Computed values

Compound	Symmetry	Case	Method	Remark	Isotropic hyperfine coupling constant of ¹⁷⁷Hf [MHz]	Dipolar ¹⁷⁷Hf hyperfine coupling constant T (A∥ = a_iso + 2T) [MHz]
ordered Hf0.5Zr0.5O2	No. 7	O_{i}-O_{i}, polar orthorhombic phase, Hf and Zr in alternate (001) planes, charge -1, spin 1/2, about C1 symmetry, nucleus: Hf with 7 O at 2.06 to 2.24 Å, 2.06 Å from the atom with the most spin	DD-PBE0 on HSE06 geometries	this charge is never the stable one; the isotropic part lacks core polarization	-11.3	-0.41
monoclinic hafnium dioxide	-	N_{O}-N_{O}, charge +1, spin 1/2, on the O site with 3 Hf at a mean 2.08 Å and the O site with 3 Hf at a mean 2.08 Å, about C1 symmetry, nucleus: Hf with 6 O at 2.05 to 2.25 Å and 1 N at 2.19 Å, 2.19 Å from the atom with the most spin	r²SCAN on HSE06 geometries	the isotropic part lacks core polarization	-12.8	0.69